Compound & Case & Method & Remark & Initial-state chemical shift of the Zn 1s binding energy from its mean in the defect-free film [eV] & Initial-state Zn 1s core-level binding energy shift relative to the same atom in the defect-free structure [eV] \\
\hline
amorphous In-Zn oxide (In:Zn = 1:5) & Zn atom (with a share of the trapped electrons; neighbours O at 1.91, 1.98 and 2.00 Å; nearest metal Zn at 2.46 Å; 4.1 Å from the defect) at interstitial H (charge -1; as a hydroxyl; nearest metals Zn at 2.4 Å, Zn at 2.5 Å, Zn at 2.5 Å, Zn at 2.5 Å and Zn at 2.6 Å) & r2SCAN meta-GGA & not checked against measurements; a learned potential made the glass; it may ionize in a larger cell; metals trap two of the electrons, and in HSE06 such forms are almost never as stable as charge +1; without the cell's charged background, about 0.2 eV higher per unit of positive charge; with the core hole its sign may differ & 0.62 & 0.57 \\
InGaZnO4 (amorphous, low density, 4.75 g/cm³) & Zn atom (bonded to 3 O and 1 H; to 4 O without the defect; 1.88 Å from the defect) at an O vacancy holding one H (charge +1; as H on metal; the missing O was bonded to 1 Ga and 3 Zn; nearest metals Ga at 1.7 Å, Zn at 2.0 Å, Zn at 2.3 Å, Zn at 2.6 Å and Ga at 3.8 Å) & r2SCAN meta-GGA & not checked against measurements; a learned potential made the glass; without the cell's charged background, about 0.2 eV higher per unit of positive charge; with the core hole its sign may differ & 0.74 & 1.01 \\
amorphous mixed oxide of indium, gallium and zinc in the atomic proportions 1:1:2 & Zn atom (bonded to 4 O; 2.95 Å from the defect) at an O vacancy holding two H (charge 0; as two H on metals; the missing O was bonded to 2 In and 2 Zn; nearest metals Zn at 1.8 Å, In at 2.2 Å, In at 2.4 Å, Zn at 3.0 Å and Ga at 3.4 Å) & r2SCAN meta-GGA & not checked against measurements; a learned potential made the glass; with the core hole its sign may differ & 0.34 & 0.30 \\
In-Zn-O in the amorphous phase (In:Zn at. ratio 1:2) & Zn atom (bonded to 4 O; 3.96 Å from the defect) at interstitial H (charge +1; as a hydroxyl; nearest metals Zn at 2.4 Å, Zn at 2.6 Å, Zn at 2.6 Å, In at 2.7 Å and Zn at 2.8 Å) & r2SCAN meta-GGA & not checked against measurements; a learned potential made the glass; without the cell's charged background, about 0.2 eV higher per unit of positive charge; with the core hole its sign may differ & 0.10 & 0.06 \\
amorphous In-Ga-Zn oxide (In:Ga:Zn = 1:1:4) & Zn atom (bonded to 5 O; 2.67 Å from the defect) at an O vacancy holding two H (charge +2; as one H on metal and a hydroxyl; the missing O was bonded to 2 Ga and 1 Zn; nearest metals Ga at 1.8 Å, Zn at 1.9 Å, Ga at 2.0 Å, Ga at 3.2 Å and Ga at 3.4 Å) & r2SCAN meta-GGA & not checked against measurements; a learned potential made the glass; without the cell's charged background, about 0.2 eV higher per unit of positive charge; with the core hole its sign may differ & -0.30 & 0.15 \\
amorphous In-Ga-Zn oxide (In:Ga:Zn = 5:1:6) & Zn atom (bonded to 4 O; 2.52 Å from the defect) at an O vacancy (charge +2; the missing O was bonded to 2 In and 2 Zn; nearest metals Zn at 2.3 Å, In at 2.4 Å, Zn at 2.5 Å, In at 2.6 Å and Zn at 3.0 Å) & r2SCAN meta-GGA & not checked against measurements; a learned potential made the glass; without the cell's charged background, about 0.2 eV higher per unit of positive charge; with the core hole its sign may differ & 0.42 & 0.43 \\
amorphous mixed oxide of indium, gallium and zinc in the atomic proportions 2:1:1 & Zn atom (bonded to 4 O and 1 H; to 4 O without the defect; 1.86 Å from the defect) at interstitial H (charge -1; as H on metal; nearest metals In at 1.8 Å, Zn at 1.9 Å, Zn at 1.9 Å, Zn at 2.3 Å and Ga at 3.2 Å) & r2SCAN meta-GGA & not checked against measurements; a learned potential made the glass; usually not the lowest form at this charge; without the cell's charged background, about 0.2 eV higher per unit of positive charge; with the core hole its sign may differ & -0.33 & -0.03 \\
amorphous mixed oxide of indium, gallium and zinc in the atomic proportions 3:1:1 & Zn atom (neighbours O at 1.96, 2.01 and 2.04 Å; H at 1.69 Å; nearest metal In at 3.10 Å; 1.69 Å from the defect) at an O vacancy holding two H (charge 0; as two H on metals; the missing O was bonded to 2 In and 2 Zn; nearest metals Zn at 1.9 Å, In at 2.2 Å, Zn at 2.5 Å, In at 2.5 Å and Zn at 3.0 Å) & r2SCAN meta-GGA & not checked against measurements; a learned potential made the glass; with the core hole its sign may differ & 0.31 & 0.46 \\
Ga-Zn-O in the amorphous phase (Ga:Zn at. ratio 1:2) & Zn atom (bonded to 4 O; 2.53 Å from the defect) at interstitial H (charge +1; as a hydroxyl; nearest metals Zn at 2.5 Å, Zn at 2.5 Å, Zn at 2.5 Å, Zn at 2.9 Å and Ga at 2.9 Å) & r2SCAN meta-GGA & not checked against measurements; a learned potential made the glass; without the cell's charged background, about 0.2 eV higher per unit of positive charge; with the core hole its sign may differ & -0.11 & 0.30 \\
amorphous In-Ga-Zn oxide (In:Ga:Zn = 1:2:1) & Zn atom (bonded to 4 O; 3.42 Å from the defect) at an O vacancy holding one H (charge +1; as H on metal; the missing O was bonded to 1 In, 1 Ga and 1 Zn; nearest metals Ga at 1.7 Å, Zn at 1.9 Å, In at 2.9 Å, Zn at 3.5 Å and Ga at 3.5 Å) & r2SCAN meta-GGA & not checked against measurements; a learned potential made the glass; includes a lasting rearrangement of the glass; without the cell's charged background, about 0.2 eV higher per unit of positive charge; with the core hole its sign may differ & 0.09 & 0.09 \\
amorphous Ga-Zn oxide (Ga:Zn = 1:5) & Zn atom (with a share of the trapped electrons; neighbours O at 1.95, 1.98 and 2.08 Å; nearest metal Ga at 2.40 Å; 4.55 Å from the defect) at interstitial H (charge -1; as a hydroxyl; nearest metals Zn at 2.2 Å, Ga at 2.3 Å, Zn at 2.5 Å, Zn at 2.6 Å and Zn at 2.7 Å) & r2SCAN meta-GGA & not checked against measurements; a learned potential made the glass; metals trap two of the electrons, and in HSE06 such forms are almost never as stable as charge +1; includes a lasting rearrangement of the glass; without the cell's charged background, about 0.2 eV higher per unit of positive charge; with the core hole its sign may differ & 0.49 & 0.36 \\
amorphous In-Ga-Zn oxide (In:Ga:Zn = 2:1:3) & Zn atom (bonded to 4 O; 3.47 Å from the defect) at an O vacancy holding one H (charge +1; as H on metal; the missing O was bonded to 2 In and 1 Zn; nearest metals Zn at 1.8 Å, In at 2.0 Å, In at 2.3 Å, In at 3.3 Å and Zn at 3.5 Å) & r2SCAN meta-GGA & not checked against measurements; a learned potential made the glass; without the cell's charged background, about 0.2 eV higher per unit of positive charge; with the core hole its sign may differ & 0.19 & 0.07 \\
amorphous mixed oxide of indium, gallium and zinc in the atomic proportions 2:1:2 & Zn atom (bonded to 4 O; 3.69 Å from the defect) at an O vacancy (charge 0; the missing O was bonded to 1 In, 1 Ga and 1 Zn; nearest metals Ga at 1.5 Å, Zn at 1.6 Å, In at 2.2 Å, Zn at 3.3 Å and Zn at 3.4 Å) & r2SCAN meta-GGA & not checked against measurements; a learned potential made the glass; with the core hole its sign may differ & 0.31 & -0.02 \\
amorphous mixed oxide of indium, gallium and zinc in the atomic proportions 4:2:3 & Zn atom (bonded to 4 O; 3.92 Å from the defect) at an O vacancy holding two H (charge +2; as one H on metal and a hydroxyl; the missing O was bonded to 4 In; nearest metals In at 2.1 Å, In at 2.3 Å, In at 2.6 Å, In at 2.6 Å and In at 3.3 Å) & r2SCAN meta-GGA & not checked against measurements; a learned potential made the glass; without the cell's charged background, about 0.2 eV higher per unit of positive charge; with the core hole its sign may differ & -0.26 & -0.05 \\
amorphous mixed oxide of indium, gallium and zinc in the atomic proportions 3:1:2 & Zn atom (bonded to 3 O; to 4 O without the defect; 1.83 Å from the defect) at an O vacancy (charge 0; the missing O was bonded to 1 In, 1 Ga and 2 Zn; nearest metals Ga at 1.7 Å, Zn at 1.8 Å, Zn at 1.9 Å, In at 2.6 Å and Ga at 3.3 Å) & r2SCAN meta-GGA & not checked against measurements; a learned potential made the glass; with the core hole its sign may differ & 1.09 & 0.93 \\
amorphous In-Zn oxide (In:Zn = 2:1) & Zn atom (bonded to 4 O; 3.37 Å from the defect) at an O vacancy (charge 0; the missing O was bonded to 3 In; nearest metals In at 1.4 Å, In at 2.1 Å, In at 2.4 Å, In at 3.3 Å and In at 3.3 Å) & r2SCAN meta-GGA & not checked against measurements; a learned potential made the glass; with the core hole its sign may differ & 0.07 & 0.05 \\